Computed values

Within DFT-PBEsol, the (110) surface of half-Heusler HfRhAs [F-43m] (12.7 Å film) is found to have a work function of 4.01 eV. Within DFT-HSE06, tetragonal intermetallic RhPt2Cu5 [I4/mmm] (remark: doubtful: it includes the strain energy of another functional's geometry) is found to have a formation energy of -0.08 eV/atom.